Computed values

Calculations on C on O's site with added H near the interface of amorphous Al2O3 on β-Ga2O3(-201) (3.4 Å into the β-Ga2O3 from interface 1) with HISS (remark: one site in one model; shallow levels aren't counted; the passivant doesn't stay bonded at the defect; includes a wider rearrangement of the stack; a more oxidized form may be more stable) yield a stable defect charge with Fermi energy at the valence band top of β-Ga2O3 of 5 e and a favored defect charge state with the Fermi level at EC of β-Ga2O3 of -1 e.

Calculations on Al on Ga's site near the interface of amorphous SiO2 on β-Ga2O3(-201) (2.5 Å into the β-Ga2O3 from interface 1) with hybrid DFT (HSE06) (remark: one site in one model; shallow levels aren't counted; includes a wider rearrangement of the stack) yield a stable defect charge with Fermi energy at the valence band top of β-Ga2O3 of 2 e and a favored defect charge state with the Fermi level at EC of β-Ga2O3 of 0.00 e.